Relaxed structures from a DFT study of a Si vacancy near the interface of HfO2 on Si(001)

They can include metastable forms and reference structures, such as a clean host or a free molecule. Learned potentials proposed many of the starting structures, and made any amorphous part.

A periodic cell (H4Hf39O90Si103, charge -3, net moment 1 μB), relaxed in r2SCAN:
236
Lattice="10.8885 0 0 0 10.8885 0 -0.3885 -0.5417 31.6355" pbc="T T T"
O 1.354 9.408 0.109
O 1.248 4.139 0.259
Si 7.619 8.409 0.414
Si 0.186 10.542 0.406
Si 5.374 10.762 0.43
Si 2.486 3.103 0.585
Si 0.043 5.174 0.713
Si 2.428 8.286 0.652
Si 6.036 5.098 0.922
Si 7.667 3.378 1.047
Si 9.348 9.506 1.644
Si 1.261 1.352 1.696
Si 6.599 1.42 1.827
Si 4.069 4.163 1.948
Si 1.201 6.793 1.923
Si 3.948 9.538 1.879
Si 6.98 6.895 2.138
Si 9.431 4.358 2.315
Si 8.01 -0.027 3.085
Si 10.516 8.033 3.13
Si 2.502 -0.026 3.188
Si 10.767 2.642 3.185
Si 5.302 8.139 3.208
Si 5.254 2.675 3.323
Si 2.598 5.446 3.262
Si 8.926 6.349 3.906
Si 9.348 1.302 4.521
Si 6.741 4.147 4.454
Si 1.072 9.421 4.466
Si 6.655 9.514 4.521
Si 3.869 1.291 4.594
Si 1.228 4.004 4.561
Si 3.934 6.791 4.608
Si 10.554 5.389 5.673
Si 7.975 7.935 5.67
Si 5.266 -0.067 5.905
Si 7.94 2.672 5.854
Si 5.275 5.324 5.892
Si 2.473 8.115 5.879
Si 10.661 10.785 5.878
Si 2.537 2.65 5.952
Si 1.135 1.273 7.247
Si 9.353 4.012 7.181
Si 1.074 6.687 7.16
Si 6.62 6.745 7.201
Si 9.29 9.336 7.153
Si 3.874 9.451 7.233
Si 6.627 1.29 7.26
Si 3.896 4.017 7.294
Si 7.999 5.382 8.547
Si 2.525 -0.072 8.589
Si 7.965 -0.146 8.573
Si 5.267 2.644 8.64
Si 10.675 2.658 8.589
Si 2.472 5.371 8.595
Si 5.236 8.073 8.58
Si 10.674 8.065 8.581
Si 9.33 1.266 9.933
Si 6.652 4.046 9.94
Si 1.174 9.439 9.937
Si 3.865 1.276 9.979
Si 1.143 3.994 9.992
Si 3.881 6.721 9.962
Si 9.331 6.704 9.976
Si 6.574 9.429 9.974
Si 5.208 -0.086 11.343
Si 10.726 -0.062 11.29
Si 8 2.683 11.292
Si 5.268 5.353 11.324
Si 7.925 8.038 11.319
Si 2.535 8.095 11.322
Si 2.516 2.633 11.357
Si 10.7 5.366 11.372
Si 6.559 1.382 12.597
Si 9.328 9.446 12.559
Si 3.919 3.98 12.693
Si 1.23 6.714 12.708
Si 1.167 1.273 12.756
Si 9.347 4.003 12.757
Si 6.595 6.682 12.765
Si 3.858 9.435 12.756
Si 7.967 0.001 13.764
Si 10.671 8.104 13.91
Si 5.249 2.648 14.095
Si -0.139 2.681 14.138
Si 2.638 5.361 14.058
Si 5.203 8.038 14.109
Si 2.518 -0.073 14.157
Si 7.973 5.325 14.159
Si 6.658 9.565 15.124
Si 9.214 1.276 15.266
Si 9.454 6.732 15.369
Si 1.085 9.381 15.394
Si 3.943 1.262 15.545
Si 1.302 4.058 15.496
Si 6.57 3.983 15.572
Si 3.912 6.667 15.61
Si 8.11 8.32 16.382
Si 10.31 10.573 16.518
Si 1.967 7.576 16.6
Si 5.543 -0.045 16.716
Si 7.661 2.256 16.731
Si 0.32 5.839 16.67
Si 2.907 2.937 16.863
Si 5.138 5.166 17.077
O 9.165 9.461 17.192
O 6.62 1.078 17.316
O 7.007 7.626 17.329
O 4.031 3.979 17.588
H 8.367 2.807 17.919
O 10.588 0.399 18
H 2.179 8.025 17.999
O 5.009 9.867 17.966
O -0.052 5.398 18.197
O 2.342 2.313 18.281
O 5.732 5.733 18.515
Hf 5.97 7.99 18.988
Hf 9.213 10.224 19.279
Hf 0.98 1.388 19.432
O 7.693 8.988 19.414
O 3.905 7.894 19.585
O 1.672 10.295 19.551
Hf 3.682 10.002 19.695
O 10.567 2.836 19.782
O 8.076 0.892 19.887
O 4.318 1.073 19.932
Hf 10.118 4.861 19.948
O 8.582 6.158 19.874
O 5.957 3.017 20.055
Hf 3.916 3.18 20.168
O 10.088 8.757 20.323
Hf 6.817 4.966 20.431
O 2.467 4.58 20.48
O 8.495 3.779 20.636
O 5.473 9.751 20.646
O 6.501 7.127 20.72
O 10.476 0.381 20.774
Hf 6.237 0.915 20.78
O 4.803 5.079 21.046
O 2.07 1.985 21.052
Hf 3.337 6.637 21.141
Hf 8.352 7.856 21.172
Hf 9.209 2.017 21.369
O 0.331 5.292 21.548
Hf 0.852 9.603 21.481
O 1.513 7.664 21.586
O 2.947 10.084 21.637
O 7.607 9.916 21.908
O 7.32 1.952 22.196
O 4.016 2.918 22.225
Hf 1.665 3.829 22.28
O 4.424 7.681 22.34
O 9.137 6.386 22.447
O 6.895 4.972 22.492
O 5.236 0.514 22.649
O -0.23 2.84 22.557
Hf 3.19 0.893 22.732
Hf 5.684 9.147 22.771
O 3.028 5.458 22.945
O 10.2 8.77 22.887
Hf 0.163 6.785 23.014
Hf 5.008 4.56 23.218
O 7.397 7.979 23.25
O 1.081 -0.202 23.255
O 9.225 0.781 23.423
O 2.037 2.288 23.681
Hf 8.616 9.769 23.729
Hf 7.834 6.026 24.039
Hf 0.208 1.514 24.101
Hf 6.792 1.516 24.117
O 0.865 5.071 24.083
O 5.963 3.266 24.392
O 1.66 7.754 24.355
O 6.655 10.383 24.436
O 3.323 -0.226 24.483
O 5.737 6.006 24.537
O 4.97 8.597 24.782
O 9.948 6.685 24.864
Hf 2.621 6.02 24.987
O 3.67 4.267 25.107
O 8.553 4.448 25.249
Hf 1.667 9.608 25.275
O 5.144 1.364 25.63
O 0.267 2.9 25.554
O 8.829 9.643 25.722
O 0.755 0.446 25.798
O 7.987 1.549 25.791
Hf 10.532 4.847 25.81
O 7.665 7.075 25.854
Hf 4.788 10.293 25.908
Hf 5.694 7.271 26.142
Hf 4.416 3.04 26.428
O 3.688 6.832 26.532
O 1.435 5.702 26.593
Hf 9.427 7.805 26.596
O 0.34 8.768 26.696
O 3.054 9.531 26.789
Hf 7.82 3.317 26.909
O 5.966 4.211 26.945
O 6.213 9.209 27.076
Hf 8.016 -0.117 27.35
Hf 0.508 1.866 27.376
O 2.557 2.741 27.383
O 9.809 3.421 27.382
O 9.901 6.034 27.545
O 9.833 0.544 27.858
O 4.502 0.35 27.961
O 7.116 1.715 28.067
Hf 2.424 6.713 28.207
O 6.142 6.738 28.156
O 8.928 8.946 28.232
O 1.454 0.263 28.544
Hf -0.065 9.773 28.717
O 4.79 2.985 28.849
O 7.867 4.34 28.775
O 3.734 5.314 28.806
Hf 3.121 9.966 28.844
Hf 5.901 4.907 29.008
O 1.618 8.505 28.983
O 0.563 3.001 29.11
Hf 10.129 4.653 29.072
O 6.929 -0.444 29.207
Hf 2.531 3.643 29.219
O 1.236 5.405 29.211
O 4.287 8.367 29.168
Hf 6.303 8.483 29.245
Hf 5.632 1.17 29.314
O 7.452 7.37 30.502
O 10.24 10.326 30.512
O 4.384 -0.076 30.598
O 2.827 2.421 30.755
O 5.586 4.93 30.949
O 9.793 5.048 30.962
H 2.678 7.092 31.102
H 7.72 2.633 31.241
O 6.041 9.031 31.517

A periodic cell (H4Hf39O90Si103, charge -3, net moment 1 μB), relaxed in r2SCAN:
236
Lattice="10.8885 0 0 0 10.8885 0 -0.3885 -0.5417 31.6355" pbc="T T T"
O 1.238 9.379 0.174
O 1.126 4.231 0.328
Si 7.572 8.393 0.408
Si 0.086 10.529 0.441
Si 5.269 10.703 0.423
Si 2.332 3.141 0.601
Si 10.789 5.255 0.737
Si 7.401 3.256 0.807
Si 5.769 5.014 0.757
Si 2.209 8.23 0.836
Si 1.156 1.379 1.721
Si 9.26 9.516 1.708
Si 6.458 1.367 1.809
Si 6.629 6.818 1.923
Si 3.836 9.52 1.895
Si 3.897 4.172 1.975
Si 9.209 4.192 2.088
Si 0.908 6.821 2.183
Si 7.928 0.002 3.093
Si 2.493 0.051 3.192
Si 10.66 2.689 3.203
Si 5.236 8.169 3.229
Si 5.165 2.682 3.279
Si 2.486 5.492 3.337
Si 8.005 5.729 3.522
Si 10.315 8.203 3.452
Si 9.317 1.298 4.54
Si 6.607 4.086 4.544
Si 6.834 9.332 4.502
Si 1.103 9.532 4.513
Si 3.886 1.285 4.631
Si 1.084 4.102 4.631
Si 3.897 6.815 4.642
Si 8.608 7.561 5.281
Si 10.684 -0.044 5.938
Si 7.994 2.703 5.897
Si 10.543 5.6 5.927
Si 2.487 8.166 5.923
Si 5.38 10.744 5.866
Si 2.509 2.694 5.958
Si 5.273 5.402 5.962
Si 6.862 6.762 7.063
Si 9.36 9.27 7.093
Si 3.962 9.452 7.242
Si 1.186 1.294 7.289
Si 6.675 1.268 7.253
Si 3.924 4.015 7.309
Si 9.411 4.031 7.263
Si 1.203 6.719 7.304
Si 5.397 8.054 8.501
Si 8.055 10.716 8.536
Si 2.596 -0.073 8.599
Si 5.313 2.629 8.636
Si 10.739 2.66 8.639
Si 8.027 5.382 8.583
Si 10.742 8.112 8.63
Si 2.59 5.383 8.675
Si 9.387 1.25 9.942
Si 3.916 1.28 9.994
Si 1.207 4.01 10.027
Si 6.693 4.034 9.957
Si 4.03 6.74 9.964
Si 9.386 6.718 9.986
Si 6.646 9.434 9.952
Si 1.252 9.456 9.973
Si -0.096 -0.052 11.316
Si 5.272 -0.09 11.337
Si 8.056 2.675 11.298
Si 2.633 8.1 11.318
Si 7.983 8.05 11.326
Si 2.573 2.639 11.381
Si -0.135 5.382 11.389
Si 5.346 5.351 11.357
Si 6.613 1.378 12.603
Si 9.389 9.45 12.57
Si 3.976 3.988 12.712
Si 1.304 6.726 12.706
Si 1.223 1.284 12.78
Si 9.4 4.006 12.762
Si 6.667 6.689 12.783
Si 3.927 9.441 12.767
Si 8.022 0.003 13.774
Si -0.15 8.109 13.914
Si 5.305 2.647 14.105
Si 2.69 5.367 14.072
Si 5.264 8.04 14.12
Si 2.577 -0.069 14.167
Si -0.089 2.69 14.153
Si 8.038 5.328 14.175
Si 6.712 9.57 15.135
Si 9.261 1.283 15.275
Si 9.517 6.739 15.375
Si 1.14 9.39 15.403
Si 1.349 4.069 15.51
Si 3.993 1.268 15.558
Si 6.623 3.986 15.58
Si 3.964 6.675 15.619
Si 8.162 8.319 16.385
Si 10.356 10.577 16.52
Si 2.022 7.588 16.61
Si 5.589 -0.041 16.724
Si 7.709 2.258 16.742
Si 0.376 5.853 16.681
Si 2.95 2.942 16.872
Si 5.182 5.168 17.077
O 9.215 9.462 17.197
O 6.667 1.08 17.328
O 7.059 7.621 17.332
O 4.074 3.984 17.598
H 8.415 2.808 17.931
O 10.622 0.409 18.001
H 2.231 8.044 18.006
O 5.048 9.868 17.971
O -0.01 5.415 18.206
O 2.381 2.327 18.296
O 5.772 5.739 18.516
Hf 5.999 7.993 18.975
Hf 9.238 10.231 19.274
Hf 1.004 1.395 19.429
O 7.712 9.001 19.412
O 3.931 7.896 19.585
O 1.694 10.3 19.554
Hf 3.704 10.003 19.695
O 10.591 2.845 19.779
O 8.096 0.897 19.88
O 4.336 1.075 19.928
Hf 10.138 4.871 19.942
O 8.604 6.169 19.872
O 5.971 3.022 20.051
Hf 3.93 3.183 20.155
O 10.107 8.764 20.321
Hf 6.833 4.975 20.421
O 2.479 4.58 20.475
O 8.511 3.786 20.622
O 6.52 7.138 20.714
O 5.489 9.759 20.652
O 10.496 0.389 20.77
Hf 6.256 0.92 20.771
O 4.816 5.084 21.036
O 2.084 1.983 21.058
Hf 3.353 6.641 21.135
Hf 8.369 7.865 21.169
Hf 9.225 2.026 21.356
O 0.344 5.298 21.545
Hf 0.87 9.608 21.48
O 1.528 7.669 21.584
O 2.967 10.09 21.641
O 7.62 9.926 21.909
O 7.339 1.956 22.181
O 4.023 2.924 22.219
Hf 1.676 3.83 22.273
O 4.439 7.681 22.337
O 9.146 6.392 22.444
O 6.906 4.989 22.481
O -0.22 2.843 22.553
O 5.25 0.526 22.651
Hf 3.202 0.905 22.732
Hf 5.694 9.155 22.764
O 3.037 5.455 22.94
O 10.206 8.774 22.883
Hf 0.172 6.79 23.009
Hf 5.024 4.557 23.207
O 7.404 7.986 23.246
O 1.085 -0.201 23.256
O 9.228 0.788 23.428
O 2.044 2.294 23.685
Hf 8.624 9.775 23.728
Hf 7.84 6.034 24.031
Hf 0.214 1.516 24.097
Hf 6.804 1.517 24.096
O 0.865 5.07 24.076
O 6.002 3.27 24.35
O 1.657 7.756 24.352
O 6.664 10.386 24.439
O 3.314 -0.21 24.491
O 5.735 6.012 24.527
O 4.965 8.622 24.769
O 9.947 6.686 24.861
Hf 2.623 6.011 24.97
O 3.677 4.261 25.12
O 8.547 4.453 25.245
Hf 1.66 9.61 25.275
O 5.136 1.383 25.622
O 0.248 2.897 25.554
O 8.837 9.646 25.725
O 0.737 0.444 25.802
O 7.985 1.542 25.792
Hf 10.525 4.846 25.802
O 7.661 7.085 25.847
Hf 4.778 10.313 25.91
Hf 5.685 7.29 26.111
Hf 4.366 3.015 26.459
O 3.671 6.869 26.496
O 1.424 5.707 26.574
Hf 9.426 7.809 26.591
O 0.347 8.756 26.71
O 3.043 9.54 26.789
Hf 7.811 3.306 26.887
O 5.948 4.182 26.919
O 6.21 9.218 27.071
Hf 8.004 -0.126 27.347
Hf 0.475 1.864 27.381
O 2.499 2.72 27.381
O 9.79 3.43 27.383
O 9.895 6.035 27.542
O 9.814 0.537 27.874
O 4.501 0.344 27.964
O 7.105 1.709 28.065
O 6.119 6.745 28.125
Hf 2.394 6.728 28.161
O 8.919 8.94 28.233
O 1.431 0.262 28.563
O 3.695 5.294 28.669
Hf -0.082 9.767 28.744
O 4.736 2.956 28.802
O 7.835 4.346 28.767
Hf 3.106 9.975 28.842
Hf 5.864 4.903 28.922
O 1.603 8.509 29.011
O 0.524 3.016 29.119
Hf 10.107 4.676 29.073
O 6.91 -0.455 29.215
Hf 2.496 3.659 29.203
O 1.224 5.416 29.2
O 4.261 8.358 29.165
Hf 6.271 8.48 29.229
Hf 5.643 1.177 29.327
O 7.42 7.37 30.497
O 10.191 10.322 30.534
O 4.339 -0.085 30.591
O 2.719 2.493 30.793
O 5.326 4.887 30.811
H 7.259 2.415 30.945
O 9.76 5.175 30.947
H 2.408 6.885 31.352
O 5.981 9.002 31.528

A periodic cell (H4Hf39O90Si103, charge -3, net moment 1 μB), relaxed in r2SCAN:
236
Lattice="10.8885 0 0 0 10.8885 0 -0.3885 -0.5417 31.6355" pbc="T T T"
O 1.436 9.326 0.126
O 1.26 4.124 0.227
Si 7.706 8.307 0.436
Si 0.213 10.387 0.449
Si 5.397 10.634 0.458
Si 2.452 3.029 0.551
Si 7.49 3.109 0.748
Si 0.039 5.143 0.677
Si 2.447 8.166 0.705
Si 5.933 4.937 0.786
Si 1.28 1.257 1.671
Si 9.424 9.322 1.802
Si 6.588 1.257 1.858
Si 9.355 3.958 1.933
Si 4.028 4.075 1.919
Si 3.993 9.423 1.92
Si 1.183 6.721 1.986
Si 6.876 6.703 2.034
Si 10.788 2.562 3.137
Si 8.072 10.778 3.138
Si 2.58 -0.038 3.176
Si 5.249 2.612 3.271
Si 2.604 5.381 3.265
Si 5.371 8.051 3.272
Si 10.638 7.898 3.414
Si 8.306 5.398 3.499
Si 9.373 1.292 4.539
Si 6.658 4.031 4.549
Si 0.998 4.181 4.505
Si 1.157 9.475 4.498
Si 3.861 1.317 4.616
Si 3.909 6.774 4.624
Si 6.792 9.387 4.594
Si 9.991 6.083 5.284
Si 5.319 -0.078 5.905
Si 10.699 -0.066 5.913
Si 8.007 2.687 5.913
Si 2.432 2.776 5.876
Si 5.287 5.401 5.939
Si 2.502 8.16 5.92
Si 8.21 7.926 5.958
Si 9.344 4.277 7.043
Si 0.95 6.797 7.079
Si 1.125 1.382 7.244
Si 6.61 1.346 7.271
Si 3.837 4.081 7.266
Si 6.62 6.821 7.29
Si 3.882 9.519 7.253
Si 9.314 9.501 7.313
Si 10.643 2.84 8.499
Si 2.404 5.484 8.529
Si 2.513 0.019 8.586
Si 5.223 2.717 8.625
Si 7.974 5.425 8.59
Si 5.215 8.16 8.623
Si 10.705 8.166 8.642
Si 7.953 0 8.654
Si 9.333 1.439 9.927
Si 3.852 1.346 9.987
Si 1.13 4.088 9.962
Si 6.611 4.106 9.958
Si 3.834 6.794 9.953
Si 9.326 6.779 9.988
Si 1.184 9.543 9.975
Si 6.568 9.512 10.006
Si 10.716 0.061 11.284
Si 2.495 2.719 11.345
Si 7.979 2.778 11.319
Si 5.232 5.429 11.325
Si 7.922 8.113 11.334
Si 2.528 8.177 11.343
Si 5.195 -0.011 11.364
Si 10.695 5.44 11.375
Si 6.552 1.452 12.613
Si 9.327 9.539 12.551
Si 3.899 4.053 12.698
Si 1.221 6.787 12.717
Si 1.156 1.364 12.764
Si 9.338 4.088 12.771
Si 6.58 6.753 12.766
Si 3.854 9.506 12.776
Si 7.961 0.071 13.778
Si 10.661 8.181 13.907
Si 5.233 2.716 14.1
Si 2.625 5.429 14.073
Si 5.196 8.103 14.123
Si 2.504 0.002 14.158
Si -0.153 2.758 14.155
Si 7.962 5.402 14.168
Si 6.657 9.625 15.13
Si 9.207 1.343 15.284
Si 9.453 6.799 15.372
Si 1.079 9.446 15.391
Si 1.296 4.123 15.515
Si 3.935 1.318 15.551
Si 6.563 4.043 15.571
Si 3.907 6.728 15.625
Si 8.103 8.372 16.381
Si 10.304 -0.261 16.517
Si 1.964 7.647 16.606
Si 5.535 0.004 16.723
Si 7.644 2.313 16.743
Si 0.32 5.906 16.681
Si 2.904 2.987 16.875
Si 5.136 5.214 17.08
O 9.159 9.512 17.192
O 6.601 1.136 17.326
O 7 7.667 17.322
O 4.032 4.027 17.597
H 8.339 2.869 17.936
O 10.597 0.43 18.006
H 2.176 8.111 18
O 5.009 9.902 17.966
O -0.046 5.446 18.206
O 2.362 2.351 18.302
O 5.746 5.764 18.52
Hf 5.982 8.005 18.996
Hf 9.23 10.229 19.28
Hf 0.994 1.396 19.432
O 7.714 8.987 19.416
O 1.68 10.303 19.55
O 3.914 7.897 19.587
Hf 3.688 10.003 19.689
O 10.581 2.846 19.783
O 8.083 0.891 19.882
O 4.319 1.074 19.938
Hf 10.125 4.869 19.943
O 8.584 6.16 19.868
O 5.963 3.018 20.045
Hf 3.92 3.179 20.158
O 10.108 8.756 20.316
Hf 6.825 4.971 20.422
O 2.476 4.577 20.484
O 8.502 3.781 20.629
O 5.487 9.752 20.637
O 6.512 7.136 20.73
O 10.488 0.385 20.774
Hf 6.242 0.922 20.769
O 4.813 5.075 21.042
O 2.076 1.98 21.059
Hf 3.351 6.632 21.139
Hf 8.371 7.856 21.172
Hf 9.219 2.021 21.361
O 0.34 5.282 21.546
Hf 0.864 9.594 21.477
O 1.526 7.655 21.587
O 2.958 10.079 21.635
O 7.627 9.893 21.907
O 7.332 1.945 22.184
O 4.027 2.905 22.219
Hf 1.672 3.814 22.278
O 4.43 7.679 22.343
O 9.148 6.371 22.44
O 6.904 4.965 22.483
O -0.224 2.826 22.564
O 5.253 0.502 22.651
Hf 3.204 0.882 22.735
Hf 5.704 9.135 22.764
O 3.045 5.441 22.943
O 10.209 8.751 22.879
Hf 0.174 6.77 23.01
Hf 5.025 4.534 23.213
O 1.091 -0.224 23.258
O 7.412 7.963 23.257
O 9.227 0.767 23.424
O 2.046 2.27 23.681
Hf 8.631 9.751 23.731
Hf 7.846 6.007 24.029
Hf 0.219 1.487 24.096
Hf 6.814 1.49 24.101
O 0.879 5.045 24.072
O 5.995 3.241 24.367
O 1.666 7.732 24.36
O 6.676 10.361 24.433
O 3.329 -0.235 24.498
O 5.742 5.989 24.532
O 4.982 8.593 24.782
O 9.958 6.654 24.856
Hf 2.639 5.989 24.971
O 3.685 4.235 25.114
O 8.564 4.416 25.234
Hf 1.686 9.58 25.286
O 5.163 1.348 25.636
O 0.281 2.861 25.558
O 8.861 9.61 25.723
O 0.745 0.402 25.8
O 8.009 1.509 25.786
Hf 10.539 4.804 25.791
O 7.674 7.044 25.851
Hf 4.8 10.281 25.925
Hf 5.703 7.262 26.127
Hf 4.405 2.998 26.448
O 3.694 6.819 26.514
O 1.44 5.664 26.57
Hf 9.439 7.769 26.589
O 0.362 8.719 26.725
O 3.072 9.503 26.801
Hf 7.827 3.271 26.886
O 5.976 4.171 26.918
O 6.248 9.197 27.07
Hf 8.026 -0.159 27.348
Hf 0.503 1.812 27.383
O 2.54 2.682 27.379
O 9.808 3.372 27.372
O 9.914 5.988 27.528
O 9.844 0.483 27.892
O 4.521 0.309 27.986
O 7.128 1.673 28.055
O 6.163 6.717 28.142
Hf 2.401 6.659 28.166
O 8.922 8.886 28.233
O 1.457 0.204 28.576
O 3.725 5.259 28.726
Hf -0.046 9.706 28.736
O 4.785 2.937 28.805
O 7.867 4.303 28.764
Hf 5.898 4.874 28.94
Hf 3.159 9.921 28.863
O 1.661 8.447 28.993
O 0.556 2.958 29.108
Hf 10.127 4.617 29.051
O 6.96 -0.477 29.221
Hf 2.529 3.597 29.204
O 1.239 5.354 29.19
O 4.373 8.374 29.212
Hf 5.675 1.147 29.342
Hf 6.381 8.443 29.255
O 7.535 7.311 30.515
O 4.454 -0.126 30.649
O 10.22 10.143 30.56
O 2.821 2.362 30.734
H 7.224 2.222 30.875
O 5.486 4.891 30.861
O 9.825 5.085 30.931
H 2.719 6.957 31.174
O 6.118 8.931 31.574

A periodic cell (H4Hf39O90Si103, charge -3, net moment 1 μB), relaxed in r2SCAN:
236
Lattice="10.8885 0 0 0 10.8885 0 -0.3885 -0.5417 31.6355" pbc="T T T"
O 1.285 9.318 0.153
O 1.219 4.191 0.282
Si 7.626 8.359 0.425
Si 0.135 10.466 0.437
Si 5.301 10.659 0.436
Si 2.414 3.094 0.576
Si 10.86 5.185 0.714
Si 7.44 3.182 0.755
Si 5.89 5.009 0.793
Si 2.267 8.168 0.796
Si 1.245 1.299 1.678
Si 9.311 9.459 1.733
Si 6.486 1.333 1.813
Si 3.978 4.154 1.943
Si 3.887 9.442 1.895
Si 9.284 4.042 1.993
Si 6.844 6.757 2.036
Si 0.959 6.78 2.138
Si 7.972 -0.012 3.081
Si 10.727 2.578 3.129
Si 2.524 -0.019 3.189
Si 5.305 8.097 3.227
Si 5.216 2.679 3.286
Si 2.532 5.453 3.284
Si 10.3 8.055 3.459
Si 8.359 5.581 3.587
Si 9.338 1.288 4.525
Si 1.155 3.995 4.533
Si 6.699 4.093 4.513
Si 1.067 9.471 4.468
Si 6.68 9.501 4.521
Si 3.867 1.306 4.603
Si 3.903 6.792 4.618
Si 10.528 5.408 5.681
Si 8.184 8.089 5.671
Si 5.273 -0.067 5.898
Si 10.698 -0.047 5.906
Si 2.522 2.688 5.939
Si 7.978 2.666 5.887
Si 5.305 5.406 5.912
Si 2.461 8.148 5.881
Si 6.737 6.832 7.145
Si 9.37 4.038 7.205
Si 1.074 6.703 7.156
Si 3.883 9.463 7.237
Si 9.322 9.459 7.229
Si 1.16 1.321 7.272
Si 6.621 1.304 7.267
Si 3.908 4.06 7.277
Si 8.014 5.423 8.546
Si 7.985 -0.063 8.627
Si 2.544 -0.048 8.597
Si 5.266 2.679 8.633
Si 10.7 2.697 8.616
Si 2.502 5.423 8.597
Si 5.29 8.101 8.557
Si 10.694 8.103 8.589
Si 6.661 4.085 9.934
Si 1.195 9.467 9.948
Si 3.879 1.306 9.983
Si 9.352 1.329 9.976
Si 1.175 4.04 9.998
Si 9.351 6.74 9.981
Si 3.925 6.761 9.957
Si 6.591 9.467 9.98
Si 5.226 -0.051 11.349
Si 10.747 -0.031 11.303
Si 8.013 2.743 11.31
Si 5.291 5.387 11.331
Si 2.568 8.13 11.323
Si 7.944 8.074 11.323
Si 2.536 2.667 11.363
Si 10.724 5.406 11.377
Si 6.577 1.419 12.601
Si 9.348 9.477 12.567
Si 3.941 4.013 12.698
Si 1.258 6.75 12.71
Si 1.187 1.307 12.764
Si 9.367 4.05 12.768
Si 6.619 6.715 12.771
Si 3.879 9.471 12.763
Si 7.986 0.037 13.768
Si 10.694 8.134 13.914
Si -0.123 2.715 14.143
Si 5.268 2.678 14.102
Si 2.659 5.392 14.063
Si 5.223 8.07 14.112
Si 2.537 -0.041 14.163
Si 7.996 5.365 14.172
Si 6.678 9.596 15.125
Si 9.232 1.308 15.273
Si 9.479 6.764 15.379
Si 1.105 9.411 15.398
Si 1.322 4.088 15.502
Si 3.962 1.29 15.551
Si 6.591 4.012 15.575
Si 3.933 6.698 15.614
Si 8.127 8.348 16.382
Si 10.328 10.6 16.519
Si 1.99 7.608 16.605
Si 5.56 -0.021 16.721
Si 7.678 2.283 16.739
Si 0.345 5.868 16.678
Si 2.925 2.962 16.869
Si 5.157 5.191 17.077
O 9.181 9.488 17.192
O 6.635 1.104 17.32
O 7.021 7.65 17.323
O 4.049 4.006 17.587
H 8.38 2.833 17.93
O 10.607 0.418 18.002
H 2.202 8.061 18.003
O 5.027 9.885 17.966
O -0.027 5.42 18.202
O 2.366 2.337 18.291
O 5.755 5.753 18.515
Hf 5.989 8.001 18.988
Hf 9.233 10.232 19.28
Hf 1 1.398 19.433
O 7.714 8.995 19.413
O 3.923 7.9 19.586
O 1.688 10.304 19.55
Hf 3.698 10.008 19.695
O 10.585 2.846 19.781
O 8.09 0.897 19.883
O 4.332 1.078 19.931
Hf 10.133 4.87 19.946
O 8.597 6.165 19.87
O 5.971 3.024 20.05
Hf 3.93 3.185 20.167
O 10.108 8.763 20.321
Hf 6.832 4.974 20.428
O 2.481 4.583 20.48
O 8.51 3.786 20.632
O 5.491 9.758 20.644
O 6.518 7.137 20.721
O 10.493 0.389 20.772
Hf 6.252 0.922 20.775
O 4.818 5.083 21.042
O 2.084 1.987 21.057
Hf 3.354 6.641 21.141
Hf 8.37 7.863 21.172
Hf 9.224 2.024 21.364
O 0.345 5.295 21.546
Hf 0.868 9.605 21.48
O 1.53 7.666 21.585
O 2.965 10.088 21.638
O 7.627 9.914 21.907
O 7.337 1.953 22.188
O 4.029 2.919 22.223
Hf 1.677 3.829 22.279
O 4.439 7.685 22.341
O 9.151 6.388 22.443
O 6.91 4.979 22.486
O -0.219 2.841 22.558
O 5.252 0.516 22.651
Hf 3.204 0.895 22.738
Hf 5.702 9.151 22.77
O 3.044 5.455 22.943
O 10.214 8.77 22.885
Hf 0.177 6.785 23.011
Hf 5.027 4.554 23.215
O 1.095 -0.202 23.255
O 7.412 7.979 23.25
O 9.235 0.782 23.424
O 2.049 2.289 23.684
Hf 8.631 9.769 23.731
Hf 7.849 6.025 24.035
Hf 0.22 1.51 24.1
Hf 6.811 1.51 24.108
O 0.876 5.064 24.076
O 5.993 3.26 24.366
O 1.668 7.751 24.354
O 6.675 10.38 24.435
O 3.327 -0.217 24.494
O 5.748 6.007 24.532
O 4.98 8.612 24.778
O 9.958 6.677 24.86
Hf 2.635 6.01 24.977
O 3.687 4.259 25.118
O 8.562 4.441 25.246
Hf 1.676 9.601 25.281
O 5.155 1.368 25.634
O 0.272 2.889 25.557
O 8.848 9.636 25.725
O 0.748 0.433 25.8
O 8.003 1.535 25.79
Hf 10.541 4.836 25.803
O 7.675 7.073 25.849
Hf 4.79 10.301 25.924
Hf 5.702 7.281 26.124
Hf 4.401 3.018 26.451
O 3.693 6.849 26.508
O 1.441 5.701 26.578
Hf 9.439 7.797 26.593
O 0.357 8.75 26.709
O 3.058 9.527 26.794
Hf 7.831 3.295 26.897
O 5.975 4.184 26.925
O 6.228 9.209 27.076
Hf 8.021 -0.14 27.355
Hf 0.5 1.849 27.383
O 2.535 2.714 27.38
O 9.813 3.413 27.382
O 9.91 6.022 27.538
O 9.834 0.525 27.877
O 4.515 0.33 27.979
O 7.12 1.691 28.062
O 6.151 6.734 28.137
Hf 2.425 6.712 28.179
O 8.932 8.926 28.231
O 1.452 0.246 28.563
O 3.729 5.285 28.711
Hf -0.059 9.749 28.736
O 4.775 2.956 28.815
O 7.863 4.327 28.773
Hf 5.895 4.894 28.948
Hf 3.132 9.96 28.856
O 1.627 8.491 29.004
O 0.555 2.996 29.117
Hf 10.137 4.657 29.067
O 6.933 -0.469 29.224
Hf 2.528 3.637 29.204
O 1.248 5.396 29.193
O 4.288 8.341 29.166
Hf 6.303 8.463 29.249
Hf 5.668 1.167 29.342
O 7.468 7.352 30.507
O 10.217 10.261 30.536
O 4.376 -0.122 30.607
O 2.789 2.433 30.763
H 7.171 2.304 30.873
O 5.437 4.934 30.858
O 9.808 5.132 30.943
H 2.494 6.87 31.293
O 6.015 8.955 31.547
